Simulation summary

CdRb2Br4 (P21/m, No. 11)
functional: r²SCAN+rVV10 shifted to the HSE06 gap
RI (long-wavelength limit): 1.72
high-frequency dielectric constant: 2.95
589 nm refractive index: 1.75
zero-frequency electronic birefringence Δn(0): 0.021
birefringence value (Δn) at λ = 589 nm: 0.022
νd: 30

ZrH2Te (R3m)
functional: r²SCAN shifted to the HSE06 gap
RI (long-wavelength limit): 4.15
high-frequency dielectric constant: 17.3
589 nm refractive index: 3.38
zero-frequency electronic birefringence Δn(0): 0.759
birefringence value (Δn) at λ = 589 nm: 0.862
absorption threshold for vertical transitions at α = 1 μm⁻¹: 1.13 eV

Sb7O5F11 (C2, No. 5)
functional: r²SCAN shifted to the HSE06 gap
RI (long-wavelength limit): 1.86
high-frequency dielectric constant: 3.46
589 nm refractive index: 1.90
zero-frequency electronic birefringence Δn(0): 0.130
birefringence value (Δn) at λ = 589 nm: 0.147
νd: 29

IrSi3P2 (P1, No. 1)
functional: r²SCAN shifted to the HSE06 gap
RI (long-wavelength limit): 3.66
high-frequency dielectric constant: 13.4
589 nm refractive index: 4.50
zero-frequency electronic birefringence Δn(0): 0.193
birefringence value (Δn) at λ = 589 nm: 0.746
absorption threshold for vertical transitions at α = 1 μm⁻¹: 1.86 eV

TiCoKO4 (I-4, No. 82)
functional: r²SCAN+U shifted to the HSE06 gap
RI (long-wavelength limit): 1.83
high-frequency dielectric constant: 3.33
589 nm refractive index: 1.90
zero-frequency electronic birefringence Δn(0): 0.048
birefringence value (Δn) at λ = 589 nm: 0.051
νd: 14

LuPbF5 (C2/c, No. 15)
functional: r²SCAN shifted to the HSE06 gap + spin-orbit coupling
RI (long-wavelength limit): 1.74
high-frequency dielectric constant: 3.02
589 nm refractive index: 1.76
zero-frequency electronic birefringence Δn(0): 0.017
birefringence value (Δn) at λ = 589 nm: 0.017
νd: 47

La2TeO6 (P321, No. 150)
functional: r²SCAN shifted to the HSE06 gap
RI (long-wavelength limit): 1.89
high-frequency dielectric constant: 3.57
589 nm refractive index: 1.92
zero-frequency electronic birefringence Δn(0): 0.009
birefringence value (Δn) at λ = 589 nm: 0.008
νd: 44

MnS2 (P63mc)
functional: r²SCAN+rVV10 shifted to the HSE06 gap
RI (long-wavelength limit): 3.77
high-frequency dielectric constant: 14.2
589 nm refractive index: 4.09
zero-frequency electronic birefringence Δn(0): 0.967
birefringence value (Δn) at λ = 589 nm: 0.552
absorption threshold for vertical transitions at α = 1 μm⁻¹: 1.14 eV
experiment: MnS2 (hauerite, Pa-3): refractive index 2.58 (at 910 nm); MnS2 (hauerite, pyrite type, Pa-3): electronic permittivity 6.139 (infrared spectrum)

C11H15ClN4 (P21, No. 4)
functional: r²SCAN+rVV10 shifted to the HSE06 gap
RI (long-wavelength limit): 1.65
high-frequency dielectric constant: 2.73
589 nm refractive index: 1.67
zero-frequency electronic birefringence Δn(0): 0.046
birefringence value (Δn) at λ = 589 nm: 0.047
νd: 44

PtTl2Br2Cl2 (Pmm2, No. 25)
functional: r²SCAN+rVV10 shifted to the HSE06 gap
RI (long-wavelength limit): 2.06
high-frequency dielectric constant: 4.25
589 nm refractive index: 2.13
zero-frequency electronic birefringence Δn(0): 0.119
birefringence value (Δn) at λ = 589 nm: 0.131
absorption threshold for vertical transitions at α = 1 μm⁻¹: 4.27 eV

C8H22I6N2Sn2 (C2/c, No. 15)
functional: r²SCAN+rVV10 shifted to the HSE06 gap
RI (long-wavelength limit): 2.11
high-frequency dielectric constant: 4.47
589 nm refractive index: 2.26
zero-frequency electronic birefringence Δn(0): 0.109
birefringence value (Δn) at λ = 589 nm: 0.193
νd: 8.6

Zn2MgS3 (Imm2, No. 44)
functional: r²SCAN shifted to the HSE06 gap
RI (long-wavelength limit): 2.17
high-frequency dielectric constant: 4.72
589 nm refractive index: 2.25
zero-frequency electronic birefringence Δn(0): 0.010
birefringence value (Δn) at λ = 589 nm: 0.012
νd: 21

CdHgO2 (C2/m, No. 12)
functional: r²SCAN shifted to the HSE06 gap
RI (long-wavelength limit): 2.20
high-frequency dielectric constant: 4.85
589 nm refractive index: 2.33
zero-frequency electronic birefringence Δn(0): 0.353
birefringence value (Δn) at λ = 589 nm: 0.397
absorption threshold for vertical transitions at α = 1 μm⁻¹: 2.55 eV

CaMnTiP3O12 (Cc, No. 9)
functional: r²SCAN+U shifted to the HSE06 gap
RI (long-wavelength limit): 1.79
high-frequency dielectric constant: 3.21
589 nm refractive index: 1.86
zero-frequency electronic birefringence Δn(0): 0.044
birefringence value (Δn) at λ = 589 nm: 0.065
absorption threshold for vertical transitions at α = 1 μm⁻¹: 2.70 eV

Rb2PoBr6 (I4/m, No. 87)
functional: r²SCAN+rVV10 shifted to the HSE06 gap
RI (long-wavelength limit): 2.10
high-frequency dielectric constant: 4.43
589 nm refractive index: 2.24
zero-frequency electronic birefringence Δn(0): 0.010
birefringence value (Δn) at λ = 589 nm: 0.016
νd: 10

C12H22O4Pb (P-1, No. 2)
functional: r²SCAN shifted to the HSE06 gap + spin-orbit coupling
RI (long-wavelength limit): 1.66
high-frequency dielectric constant: 2.74
589 nm refractive index: 1.68
zero-frequency electronic birefringence Δn(0): 0.034
birefringence value (Δn) at λ = 589 nm: 0.037
νd: 44

SbH3SO4F6 (P-1, No. 2)
functional: r²SCAN+rVV10 shifted to the HSE06 gap
RI (long-wavelength limit): 1.48
high-frequency dielectric constant: 2.19
589 nm refractive index: 1.49
zero-frequency electronic birefringence Δn(0): 0.036
birefringence value (Δn) at λ = 589 nm: 0.037
νd: 85

NbSbO4 (Cm, No. 8)
functional: r²SCAN shifted to the HSE06 gap
RI (long-wavelength limit): 2.11
high-frequency dielectric constant: 4.47
589 nm refractive index: 2.18
zero-frequency electronic birefringence Δn(0): 0.096
birefringence value (Δn) at λ = 589 nm: 0.111
νd: 24
experiment: NbSbO4 (stibiocolumbite, Pna21): refractive index 2.3977 (single crystal, at 589 nm, least principal value)

HgB2C8N8 (P-3m1, No. 164)
functional: r²SCAN+rVV10 shifted to the HSE06 gap
RI (long-wavelength limit): 1.62
high-frequency dielectric constant: 2.62
589 nm refractive index: 1.64
zero-frequency electronic birefringence Δn(0): 0.003
birefringence value (Δn) at λ = 589 nm: 0.004
νd: 48

Ca2K2Ge2O7 (P-31m, No. 162)
functional: r²SCAN shifted to the HSE06 gap
RI (long-wavelength limit): 1.70
high-frequency dielectric constant: 2.91
589 nm refractive index: 1.72
zero-frequency electronic birefringence Δn(0): 0.035
birefringence value (Δn) at λ = 589 nm: 0.037
νd: 50

RhTlRb2F6 (Fm-3m, No. 225)
functional: r²SCAN shifted to the HSE06 gap
RI (long-wavelength limit): 1.67
high-frequency dielectric constant: 2.80
589 nm refractive index: 1.71
νd: 28
absorption threshold for vertical transitions at α = 1 μm⁻¹: 4.41 eV
theoretical absorption threshold measured from the band-gap energy: 0.03 eV

FeCs4O4 (P21/c, No. 14)
functional: r²SCAN+U shifted to the HSE06 gap
RI (long-wavelength limit): 1.87
high-frequency dielectric constant: 3.50
589 nm refractive index: 2.00
zero-frequency electronic birefringence Δn(0): 0.074
birefringence value (Δn) at λ = 589 nm: 0.152
absorption threshold for vertical transitions at α = 1 μm⁻¹: 2.34 eV

Pb2Cs2O3 (I213, No. 199)
functional: r²SCAN shifted to the HSE06 gap + spin-orbit coupling
RI (long-wavelength limit): 2.14
high-frequency dielectric constant: 4.56
589 nm refractive index: 2.33
absorption threshold for vertical transitions at α = 1 μm⁻¹: 1.95 eV
theoretical absorption threshold measured from the band-gap energy: 0.11 eV
absorption threshold for vertical transitions at α = 10 μm⁻¹: 3.14 eV

ZnCaP2O7 (P21/c, No. 14)
functional: r²SCAN shifted to the HSE06 gap
RI (long-wavelength limit): 1.65
high-frequency dielectric constant: 2.71
589 nm refractive index: 1.66
zero-frequency electronic birefringence Δn(0): 0.018
birefringence value (Δn) at λ = 589 nm: 0.019
νd: 77